First-principles data

Formula  Space group  System  Theory  Remark  Result
amorphous phase of InGaZnO4 (3 K/ps quench)  -  O atom (bonded to 2 In, 1 Ga and 1 Zn; 3.62 Å from the defect) at an O vacancy holding one H (charge +1; as H on metal; the missing O was bonded to 3 In; nearest metals In at 2.1 Å, In at 2.1 Å, In at 2.2 Å, Zn at 2.9 Å and Ga at 3.4 Å)  r2SCAN  not checked against measurements; a learned potential made the glass; without the cell's charged background, about 0.2 eV higher per unit of positive charge; with the core hole its sign may differ  initial-state O 1s core-level shift (CLS) from the mean O binding energy in the defect-free film 0.34 eV; initial-state O 1s core-level binding energy shift relative to the same atom in the defect-free structure 0.17 eV
NiAl  Pm-3m  N migration by the interstitial mechanism  r2SCAN+rVV10 + harmonic transition-state theory on rescaled r2SCAN geometries and vibrations  not checked against measurements  log₁₀ D (D in m²/s) at 100 °C -13.3; log₁₀ D (D in m²/s) at 400 °C -10.4; log₁₀ D (D in m²/s) at 800 °C -9.0; Arrhenius activation energy Ea of diffusion at 400 °C 0.48 eV; log₁₀ of the diffusivity prefactor in m²/s at 400 °C -6.8
bare Si(100), with buckled dimers (p(2×2))  -  band of the antisymmetric Si-C stretch of CH3 bonded to Si (mixed with the rock of CH3 bonded to Si; one mode per cell) at the reacting site after the step SiMe3(NMe2) → SiMe3* + NMe2*, 1.2 nm² cell  rev-vdW-DF2  the product may have lower forms  avg. bond length (stretching bonds) 1.887 Å
AlN (aluminum nitride)  No. 186  (0001) intrinsic stacking fault with ...ABABCACA... stacking  PBEsol on r2SCAN geometries  -  change in electron potential energy across the fault in the direction of the cation face -0.547 eV
4H-SiC(0001), with one H on each top Si atom, after adsorbing 6.1 O per nm²  -  removal of one surface atom as CO2(g), 0.98 nm² cell  rev-vdW-DF2//r2SCAN+rVV10  not checked against measurements; a rebuilt layer, which a real surface needn't reach; an upper bound; on the hexagonally stacked one of this polytype's two terraces; this coverage is unstable against its neighbours, or a lower structure was missed  E_removal (easiest site found, any ligands from the surface) 6.88 eV
Ru(0001) substrate with a pseudomorphic Cu coating  -  -  r2SCAN+rVV10  -  biaxial misfit strain relative to the film's own fcc (111) plane (tensile positive) 7.1 %
OH-terminated amorphous Ta2O5 (4.7 OH nm⁻²)  -  reaction O-H* + MoO2(acac)2 → O-MoO2(acac)* + Hacac (MoO2(acac)2 = bis(acetylacetonato)dioxomolybdenum), surface cell area 1.27 nm², p = 10 Pa  transition-state theory on ωB97M-V//r2SCAN+rVV10  r2SCAN+rVV10 missed its lab check on sticking probabilities; a higher saddle may lie on the way; a lower path may exist; one patch of a glass that a learned potential made; the slab has a lower form  Arrhenius activation energy at 250 °C, relative to the adsorbed state 0.27 eV; log10 of the rate constant from the adsorbed state in s⁻¹ at 250 °C 10.2; log10 of the backward rate constant (s⁻¹) at 250 °C 8.5; base-10 logarithm of the reactive sticking coefficient, 250 °C 0.0
gaseous SeH(SH)  -  -  PBE0-D3(BJ)  -  μ 1.00 D; HOMO level -7.20 eV; calculated H-L gap 5.70 eV; zero-point vibrational correction 45.0 kJ mol⁻¹; S°(298 K) 277 J/(mol K); harmonic frequency of the strongest IR band 2384 1/cm
polar o-ZrO2 with 3.12% of the cations replaced by Ca and 1.56% of the O sites left vacant as compensation  -  in-plane cell vectors of the polar phase's (111) plane scaled by +3% biaxial strain, own orientation of lowest energy, one special quasi-random Zr31CaO63 cell  PBEsol  not checked against measurements  shortest pseudocubic lattice parameter 5.119 Å; intermediate pseudocubic lattice constant 5.131 Å; pseudocubic long-axis length 5.317 Å
gas-phase reaction Ga(iPrCp)3 → Ga(iPrCp)2 + iPrCp  -  -  r2SCAN-D4//PBE0-D3(BJ)  not checked against measurements; a species has a lower, rearranged form  reaction enthalpy for bond cleavage at 298 K 239.8 kJ mol⁻¹
vapor-phase oxidative addition (OA) step RhCl(PF3) + SiH2Cl2 → RhH(SiHCl2)Cl(PF3)  -  -  ωB97M-V//ωB97X-D3(BJ)  this method missed its lab check on activation energies; a lower saddle may exist; one step's saddle wasn't found in DFT  enthalpy of the transition state at 298 K relative to the separated reactants for step 2 of 2 on the triplet pathway 49.6 kJ mol⁻¹
α-cristobalite SiO2(101) with 4.9 single Si-OH groups per nm²  -  reaction O-H* + SiMe3(OMe) + MeNH2 → O-SiMe3* + MeOH + MeNH2 (first ligand exchange), 1.63 nm² supercell  rev-vdW-DF2//r2SCAN+rVV10  r2SCAN+rVV10 missed its lab check on barriers; the saddle may be that of another motion  energy barrier measured from the adsorbed state 1.22 eV; energy of the transition state above the separated reactants -0.39 eV; energy barrier of the reverse surface reaction, from adsorbed products 1.03 eV; max(Ej − Ei) over all states i and later states j of the reaction path, including the desorbed state 1.42 eV
clean Si0.25Ge0.75(001)-(2×1), coherently strained to the Si lattice constant (−3.0%)  -  reaction AsH3(g) → AsH2* + H* (dissociative adsorption) at the two atoms of one dimer (bare Si and bare Si), 2.36 nm² supercell  HSE06-D3(BJ)//r2SCAN+rVV10  not checked against measurements; one random arrangement of the alloy  adsorption energy of the reactant before it reacts (negative values mean binding) -1.12 eV; reaction energy from separated reactants to product -2.51 eV
HfO2:Ce (6.25 cat%) in the monoclinic P21/c phase  -  in-plane cell vectors of the polar phase's (001) plane scaled by -3% biaxial strain, own orientation of lowest energy, one special quasi-random Hf30Ce2O64 cell  HSE06 on r2SCAN+rVV10 geometries  not checked against measurements  calculated band-gap energy (counting any defect levels) 4.36 eV
C-type yttrium oxide  -  Ir_Y defect, at the 8a Wyckoff position with 6 O nearest neighbours, average distance 2.28 Å  HSE06  -  PL FWHM (300 K, electron capture, initial charge +1) 0.66 eV
tetragonal (P42/nmc) Hf0.5Zr0.5O2 with Sc on 6.25% of the cation sites and compensating vacancies on 1.56% of the O sites  -  clamped to the polar phase's (001) plane at 0% biaxial strain, in its own lowest orientation, one quasi-random Hf15Zr15Sc2O63 cell  PBEsol  the same calculation in r2SCAN+rVV10 missed its lab check; linear only in small fields; functionals disagree widely  mean static dielectric constant at fixed strain 64.5; static permittivity normal to the film at fixed strain, with its fourfold axis in the film's plane 85.8; lowest principal low-frequency permittivity at constant strain, electronic plus ionic 19.9; median principal value of the static relative permittivity tensor, constant strain 84.7; largest principal static dielectric constant at fixed strain 88.8
TiO2 in the rutile structure with Pb on 2 of the Ti sites and vacancies on 2 of the O sites in 8 formula units  -  most stable of the configurations tested, unstressed, monoclinic Cm  PBEsol  not checked against measurements; the rutile cell is probably only metastable; the rutile cell is partly reconstructed  lowest Γ-point optical phonon frequency (22-atom cell, no LO-TO splitting) 29 1/cm; highest Γ-point optical phonon frequency (22-atom cell, without LO-TO splitting) 823 1/cm
antipolar o-Hf0.5Zr0.5O2 (Pbca) with Ti substituted at 25% of the cation sites  -  stress-free, Hf12Zr12Ti8O64 SQS supercell, one configuration  PBEsol  not checked against measurements  shortest pseudocubic lattice parameter 4.925 Å; intermediate pseudocubic lattice constant 4.994 Å; pseudocubic long-axis length 5.166 Å
electron-induced dipolar dissociation of gaseous BiF4 into F⁻ and BiF3⁺  -  -  r2SCAN-D4//ωB97X-D3(BJ)  not checked against measurements  thermochemical threshold Eth(0 K) 10.14 eV
the reaction Al(C2H5)* + H* → Al* + C2H6* on Al-terminated θ-CuAl2(001)  -  -  rev-vdW-DF2  this method missed its lab check; a lower minimum lies just before the saddle  activation energy relative to the separately adsorbed reactants 1.33 eV
the aqueous cleavage of the Zr-O bond of ZrF3-OZr(OH)3 (a cluster model of ZrO2) by HF with H3O⁺  -  3 further explicit waters, etchant at 1 mol/L, its parts already together, a path on which the metal first binds the new group  ωB97M-V/C-PCM//B3LYP-D4  this method missed its lab check; the change with temperature is unreliable; the metal has fewer neighbors than in many solids, so may react far more easily than its film; the metal may hold too few waters; ωB97M-V's barriers on metals are below measured ones; forms with a further bridge, which can be much lower, were left out  per-bond log10 TST rate (rate in s⁻¹) for 1 M preassociated etchant at T = 80 °C 3.0
the first intermediate in the aqueous oxidation of the Ge-Ge bond of GeF3-GeH3 (a cluster model of germanium) by peracetic acid  -  3 further explicit waters, etchant at 1 mol/L, multistep oxidation; at this point: with the bond broken and nothing in its place  B3LYP-D4/C-PCM  -  length of the Ge–Ge bond to the leaving group 6.822 Å
amorphous In-Ga-Zn-O (In:Ga:Zn = 1:1:4)  -  Zn atom (bonded to 4 O; to 5 O without the defect; 2.30 Å from the defect) at interstitial H (charge +1; as a hydroxyl; nearest metals Zn at 2.3 Å, Ga at 2.5 Å, Zn at 2.5 Å, In at 2.6 Å and Zn at 2.9 Å)  HSE06 on r2SCAN geometries  such values missed their lab check; a learned potential made the glass; includes a lasting rearrangement of the glass  ⁶⁷Zn C_Q 19.5 MHz
aqueous [Zn(C2H8N2)2(H2O)2]²⁺  -  octahedral, singlet, ligand bound by 4 amine N; ligand, in any protonation state: ethylenediamine  ωB97M-V/SMD//B3LYP-D4 with no outer waters  -  IAO partial charge of Zn 1.51 e; mean intrinsic atomic orbital charge per ethylenediamine ligand 0.19 e; IAO charge per coordinated H2O (avg.) 0.05 e; most positive H atomic charge (IAO) 0.425 e
reaction Ir(CO)2* → Ir(CO)* + CO* on Si-terminated IrSi(011) (axes b < a < c)  -  -  r2SCAN+rVV10//rev-vdW-DF2  this method puts whole depositions too far uphill  surface reaction energy ΔE, each adsorbate in its own cell 0.63 eV
Mg4Rh7As6  No. 229  r2SCAN lattice parameters and atomic positions  HSE06 + Boltzmann transport with a constant mean free path  the same calculation in r2SCAN missed its lab check  effective carrier density derived from the magnitude of the averaged Hall coefficient at 295 K 0.737 ×10²² cm⁻³; carrier Hall mobility normalised to a mean free path of 1 nm at 295 K 2.82 cm²/(V s)
Pd (palladium)  No. 225  1/2[110](001) slip  RPBE on r2SCAN geometries  not checked against measurements  unstable stacking energy, atoms relaxed only perpendicular to the fault plane 625 mJ/m²
gas-phase dissociative ionization e⁻ + Mo(NMe2) → Mo + NMe2⁺ + 2 e⁻  -  -  B2GP-PLYP-D3(BJ)//ωB97X-D3(BJ)  not checked against measurements; a ground state's spin is unsure; the ion is taken intact, though it has a lower isomer  thermochemical threshold Eth(0 K) 11.14 eV
OH-terminated amorphous HfO2 (6.7 OH nm⁻²)  -  reaction O-H* + HfCp2Me2 → O-Hf(C5H5)2Me* + CH4 (HfCp2Me2 = bis(cyclopentadienyl)dimethylhafnium) at a full inhibitor layer of acetylacetone (enol) (bound by Hacac + OH* → C5H7O2* + H2O; 3.3 per nm²), less one molecule per cell,, surface cell area 1.19 nm², p = 10 Pa  transition-state theory on HSE06-D3(BJ)//r2SCAN+rVV10  not checked against measurements; a higher saddle may lie on the way; a spectator ligand has slipped on or left its metal; an unconfirmed saddle; one patch of a glass that a learned potential made; the separated products may be too high; with estimated vibrations  log10 of net reaction events per site per second at 150 °C, disregarding competing reactions -23.5; log10 of net reaction events per site per second at 250 °C, disregarding competing reactions -19.5; log10 of net reaction events per site per second at 350 °C, disregarding competing reactions -16.8
clean (111) facet of Cu  -  reaction PhSH → SPh* + H* (by S-H scission; PhSH = benzenethiol), surface cell area 0.88 nm²  rev-vdW-DF2//r2SCAN+rVV10  r2SCAN+rVV10 missed its lab check on barriers  reaction barrier from the adsorbed state 0.49 eV; saddle-point energy relative to the isolated reactants -0.39 eV
bare α-Al2O3(0001)  -  surface Al atom (bonded to 6 O, and to Si of the adsorbate; 1.2 Å below the adsorbate-free surface's top heavy atom) beside reacted SiBr4 (split into Br3Si (on Al and O) and Br (on Al)), coverage 0.73 per nm²  r2SCAN ΔSCF on r2SCAN+rVV10 geometries  its lab check passed, but had no case like this; other products may be lower  ΔEB(Al 2p3/2) relative to the substrate line 0.49 eV; initial-state term of ΔEB(Al 2p3/2) relative to the substrate line 0.52 eV; final-state contribution to the Al 2p3/2 core-level shift relative to the substrate peak -0.03 eV
monoclinic ZrO2  P21/c  C on O's site, charge +1, spin 1/2, on the O site with 3 Zr at a mean 2.09 Å, about C1 symmetry, nucleus: Zr with 6 O at 2.05 to 2.30 Å and 1 C at 2.50 Å, 2.5 Å from the atom with the most spin  DD-PBE0 on HSE06 geometries  this charge is never the stable one; the isotropic part is numerically unsure by about 3 MHz; the isotropic part lacks core polarization  ⁹¹Zr Fermi contact term A_iso -57.7 MHz